Simulation summary

[r2SCAN+rVV10 with HSE06 band edges] Ge2SeS [Pmc21], Se vacancy: emission width at 300 K (electron capture at charge +1) = 0.36 eV
[r2SCAN with HSE06 band edges] wolframite-type GaTaO₄, Gaᵢ (remark: further charges may be stable): emission width at 300 K (hole capture at charge +2) = 0.69 eV
[r2SCAN with HSE06 band edges] orthorhombic CaIn₂S₄ [Cccm, orthorhombic], Li_Ca (remark: further charges may be stable): emission width at 300 K (electron capture at charge 0) = 0.48 eV
[r2SCAN with HSE06 band edges] Hf3ZrO8 [P1], O vacancy, site 1a at 0.34 0.64 0.6 (remark: further charges may be stable): emission width at 300 K (hole capture at charge +1) = 0.62 eV
[r2SCAN+rVV10 with HSE06 band edges] trigonal BaMg₂P₂ [P-3m1, trigonal], Cr_Mg: emission width at 300 K (electron capture at charge +1) = 0.33 eV
[r2SCAN+rVV10 with HSE06 band edges] hexagonal W₃Se₄S₂ [P-6m2, hexagonal], S_W, 2h position, fractional coordinates 1/3, 2/3, 0.32 (remark: further charges may be stable; The perfect crystal gains by a distortion that a defect or a carrier set off in another calculation, so it is probably unstable at 0 K, and these numbers are for the undistorted form): emission width at 300 K (electron capture at charge +1) = 0.16 eV
[r2SCAN with HSE06 band edges] monoclinic AgAuO₂ [P2₁/c, monoclinic], N_O: emission width at 300 K (hole capture at charge -1) = 0.22 eV
[r2SCAN+rVV10 with HSE06 band edges] triclinic Rb₂Sb₂Se₃S [P1, triclinic], Vac_Se, 1a (0.93, 0.46, 0.93) (remark: further charges may be stable): emission width at 300 K (electron capture at charge +1) = 0.45 eV
[r2SCAN with HSE06 band edges] trigonal Ca₂MgO₃ [P-3m1, trigonal], Co_Mg: emission width at 300 K (hole capture at charge -1) = 0.63 eV
[r2SCAN with HSE06 band edges] Sm2O2(CN2) [P-3m1], Zr on Sm's site: emission width at 300 K (hole capture at charge 0) = 0.64 eV
[r2SCAN with HSE06 band edges] tetragonal MgGa₂SiN₄ [I-42m, tetragonal], Al_Si: emission width at 300 K (electron capture at charge 0) = 0.51 eV
[r2SCAN with HSE06 band edges] monoclinic TiGeO₄ [P2₁/c, monoclinic], Pm_Ti (remark: further charges may be stable): emission width at 300 K (electron capture at charge 0) = 0.70 eV
[DD-RSH-CAM] periclase (MgO), Feᵢ (remark: further charges may be stable): emission width at 300 K (hole capture at charge +1) = 0.83 eV
[r2SCAN with HSE06 band edges] monoclinic La₂ScAlO₆ [P2₁/c, monoclinic], Zr_La: emission width at 300 K (hole capture at charge 0) = 0.64 eV
[r2SCAN with HSE06 band edges] monoclinic Ca₄GeN₄ [P2₁/c, monoclinic], Li_Ca, Wyckoff position 4e at (0.42, 0.24, 0.46): emission width at 300 K (electron capture at charge 0) = 0.47 eV
[r2SCAN with HSE06 band edges] Hf3O3N2 [Cmcm], C on N's site: emission width at 300 K (electron capture at charge 0) = 0.57 eV
[r2SCAN with HSE06 band edges] double perovskite Ba2ScTaO6 [Fm-3m], Ba vacancy (remark: further charges may be stable): emission width at 300 K (electron capture at charge -1) = 0.63 eV
[r2SCAN with HSE06 band edges] rhombohedral CaY₂ZrO₆ [R3, rhombohedral], Y_Ca: emission width at 300 K (hole capture at charge 0) = 0.65 eV
[r2SCAN with HSE06 band edges] β-Si3N4 [P63/m], Se on N's site, site 2c at 1/3 2/3 0.25 (remark: further charges may be stable): emission width at 300 K (hole capture at charge -1) = 0.71 eV
[r2SCAN with HSE06 band edges] monoclinic Ba₂LaBiO₆ [C2/m, monoclinic], Mn_Bi: emission width at 300 K (electron capture at charge 0) = 0.50 eV
[r2SCAN with HSE06 band edges] hexagonal BaGeTeO₆ [P-6c2, hexagonal], Hᵢ (remark: further charges may be stable): emission width at 300 K (hole capture at charge -1) = 0.70 eV
[r2SCAN with HSE06 band edges] AlF3 [Cmcm], Cl on F's site, site 16h at 0.18 0.11 0.53: emission width at 300 K (electron capture at charge +1) = 1.02 eV
[r2SCAN with HSE06 band edges] 6H-SiC [P63mc], Co on Si's site, site 2b at 1/3 2/3 0.17: emission width at 300 K (electron capture at charge +1) = 0.42 eV
[r2SCAN+rVV10 with HSE06 band edges] orthorhombic K₂GeAs₂ [Ibam, orthorhombic], C_As: emission width at 300 K (hole capture at charge -1) = 0.31 eV